Computed values

| formula | system | theory | remark | result |
|---|---|---|---|---|
| substitutional molybdenum on the sulfur sublattice of an unsupported 2H-MoS2 monolayer at 4% tensile biaxial strain | - | HSE06 hybrid DFT | such sites, shapes and spins missed their lab check | net spin moment (charge +1) 1 μB; net spin moment (charge 0) 0.0 μB |
| V_O with added N near the a-SiO2/a-InGaZnO4 interface (model 2) | within non-crystalline InGaZnO4, 0.5 Å from interface no. 2 | HSE06 hybrid DFT | one site in one model | net spin moment (charge state 0) 1 μB; length of the N atom's shortest bond, to Si (charge state 0) 1.718 Å; intrinsic atomic orbital (IAO) charge of the N atom (charge state 0) -0.73 e; largest Hirshfeld spin of one atom, on N (charge state 0) 0.78 μB |